Computed values

1. In2TaBr6 [P-1]: r2SCAN+rVV10 shifted to the HSE06 gap computed offset of the absorption onset above the band gap 0.19 eV, direct absorption onset at α = 10 μm⁻¹ 2.44 eV, direct-transition absorption coefficient α(589 nm) 0.00 per μm, ideal solar conversion efficiency of a 0.5 micron thick PV cell without phonon-assisted absorption 15.6 %